crystal & space group & case & theory & remark & result \\
\hline
reaction Ni(CH2CHCH2)2* → Ni(CH2CHCH2)* + CH2CHCH2* on Ni-terminated δ-Ni2Si(100) (axes b < a < c) precovered with 13.4 Si per nm² & - & 1.05 nm² cell & harmonic transition-state theory on rev-vdW-DF2 & this method missed its lab check on clean surfaces' barriers; the surface itself rearranges; may be too fast, as any rise to the separated fragments isn't counted & log10 of the forward rate constant in s⁻¹ at 200 °C 9.7; log10 of the forward rate constant in s⁻¹ at 300 °C 10.3; log10 of the forward rate constant in s⁻¹ at 400 °C 10.6; log₁₀ of the surface reaction probability per collision from the gas phase at 300 °C 0.0 \\
tungsten monocarbide (WC) & No. 187 & rhodium diffusing interstitially & r2SCAN & - & Bader charge on Rh at the saddle point -0.52 e; magnetic moment of Rh at the transition state 0 Bohr magnetons; relaxation volume at the saddle point 19.3 Å3; d$_{min}$(Rh-C) at the TS 2.06 Å; d$_{min}$(Rh-W) at the TS 2.33 Å \\
c-boron monoarsenide & - & $\mathrm{H_{i}}$ center, charge -1, C3v symmetry, local vibrational mode: the 3rd highest of 4, mostly of atoms other than the defect's H, 2-fold degenerate & r2SCAN & may lie within the host's longitudinal optical band & kinetic energy distribution (KED) fraction for one boron atom 1.20 Å from the defect's hydrogen 0.71 \\
Zn at the W Σ3 (112) symmetric tilt GB with [1$\bar{1}$0] tilt axis (bcc) & - & one solute atom per 0.74 nm² & r2SCAN & this method missed its lab check & ΔE$_{seg}$ for the most stable segregation site, bulk W substitutional reference (negative = attractive) -0.34 eV \\
a regular Al-O bond near the interface of Al2O3 on Ge(001) & - & 0.9 Å into the amorphous Al2O3 from interface 1, the upper (001) face of Ge against Al2O3, total charge 0, reaction: Al-O + H2O → Al-OH + H-O & RPBE & one path at one site in one model; an end point may not be fully relaxed; more than one step, with one saddle converged; not checked against measurements & apparent activation energy relative to the separated neutral site and gas-phase H$_2$O 1.05 eV \\
N$_2$H$_4$/TiN(111) (Ti-terminated, clean) & - & coverage 1.08 per nm², reacted: split into 2 × NH2 (on Ti), 1 N-N bond opened & r2SCAN+rVV10 & this method missed its lab check; the slab's magnetism is unchecked; the slab's magnetism is probably much exaggerated; other products may be lower & reactive adsorption energy from the gas (negative if exothermic) -5.88 eV \\
cobalt metal (Co) & No. 194 & in hydrostatic tension & PBEsol & past the first instability in PBEsol & stiffness of the softest long-wavelength acoustic mode at 8% mean linear strain 46.8 GPa; stiffness of the softest long-wavelength acoustic mode at 12% mean linear strain 29.3 GPa \\
amorphous In-Ga oxide (In:Ga = 1:1) & - & In atom (bonded to 6 O; 3.00 Å from the defect) at interstitial H (charge +1; as a hydroxyl; nearest metals In at 2.6 Å, In at 2.6 Å, In at 3.0 Å, In at 3.4 Å and In at 3.4 Å) & r2SCAN & not checked against measurements; a learned potential made the glass; without the cell's charged background, about 0.2 eV higher per unit of positive charge; with the core hole its sign may differ & ΔE$_B$(In 1s, initial state) with respect to the pristine-film In average -0.22 eV; initial-state In 1s core-level shift (CLS) from the same atom's binding energy in the pristine structure 0.31 eV \\
α-cristobalite SiO2(101) with 4.9 single silanols per nm², after adding 2.5 HCl per nm² & - & one impact of a neutral 25 eV Ar atom, incident along the normal, on a line that passes 1.64 Å from O 0.3 Å below the top and 1.97 Å from H at the top, slab at 0 K, depths below the host's highest atom, negative above it & r2SCAN molecular dynamics & the total energy wasn't well conserved; one trajectory, not a mean & potential energy change ΔV at 37 fs along the trajectory 2.84 eV; potential energy change ΔV at 43.5 fs along the trajectory 4.19 eV; potential energy change ΔV at 54.8 fs along the trajectory 13.55 eV; potential energy change ΔV at 90.8 fs along the trajectory 14.03 eV; potential energy change ΔV at 165.8 fs along the trajectory 11.66 eV; potential energy change ΔV at 285.8 fs along the trajectory 7.37 eV \\
amorphous Si$_2$N$_2$O with NH$_2$, OH and NH surface densities of 1.7, 3.4 and 3.4 nm⁻², respectively & - & etch step (*NH)2(*O)Si(OH) + H2O(g) → (*NH)(*O)Si(OH)2 + *NH2 (H2O breaking the Si-N back bond, with a neighbouring group of the surface as the proton's relay), at the Si that starts bonded to O at 1.62, O at 1.66, N at 1.70 and N at 1.73 Å, whose 1.73 Å bond breaks, 1.18 nm² cell & rev-vdW-DF2//r2SCAN+rVV10 & not checked against measurements; its edge-sharing tetrahedra may be unusually reactive; one patch of a glass that a learned potential made; one site of one small amorphous model; the surface is metastable, as it has a lower form & E$_{rxn}$ (product minus isolated reactants) -0.66 eV \\
CaTiO$_3$-based perovskite alloy with 1 Nd on the Ca sublattice and 1 Al on the Ti sublattice per 8 formula units & - & one quasi-random cell, stress-free, space group P1 & r2SCAN+rVV10 & not checked against measurements & CN_eff(Nd) 8.5; largest deviation of Nd from its ideal lattice site 0.16 Å; avg. bond distance for Ti 1.949 Å; shortest Ti–ligand distance 1.901 Å; CN_eff(Ti) 6; largest deviation of Ti from its ideal lattice site 0.05 Å \\
pristine palladium (111) substrate & - & Cl atom (in Cl4Mo; bonded to Mo, and to Pd of the surface; one of 4 alike) of the adsorbed product of the step MoCl5 → MoCl4* + Cl*, coverage 0.95 per nm² & PBEsol ΔSCF on r2SCAN+rVV10 geometries & not checked against measurements; may be in another magnetic state; the product may have lower forms & Cl 2p3/2 binding energy shift relative to Cl bonded to H in gas-phase HCl (work function of the adsorbate-free surface added) -3.96 eV \\
Cl grain boundary diffusion along the Σ9 (114)[1$\bar{1}$0] symmetric tilt boundary in fcc Cu & - & - & PBEsol & the same calculation in r2SCAN missed its lab check & segregation energy, E$_{seg}$, with respect to the most stable bulk site in Cu (negative for attraction) -0.49 eV \\
ZrSiO4 & I41/amd & Ce on Si's site & G₀W₀@r2SCAN + r2SCAN relaxation energies & less sure for a partly filled d or f shell; the host's gap may be too narrow; not converged with the cell's size; not checked against measurements & acceptor ionization energy (-1/0) 5.11 eV \\
reaction SiHCl3* → SiHCl2* + Cl* on Si-terminated tetragonal MoSi2(112) precovered with 3.6 (Cp) per nm² & - & 1.65 nm² cell & r2SCAN+rVV10//rev-vdW-DF2 & the same calculation in rev-vdW-DF2 missed its lab check on clean surfaces' barriers; the barrier may be too high, as the path starts above the reactants' lowest state; the layer rearranges into a higher form than its reference, and a lower one may exist; the search may have missed a lower arrangement of the layer; DFT didn't follow the whole path; the clean surface's cell may differ in width & ΔΔE_TS (covered − clean, each vs. gas phase) 1.23 eV \\
solid C16H36N2O2Sb2 (SMILES CC(C)(C)[O][Sb]12=[Sb]([O]C(C)(C)C)([N]1C(C)(C)C)[N]2C(C)(C)C) & - & molecular crystal, space group P21/c, 2 formula units per primitive cell & rev-vdW-DF2 & this method missed its lab check on differences between like compounds & zero-point contribution to ΔH$_{sub}$ -1.4 kJ mol⁻¹ \\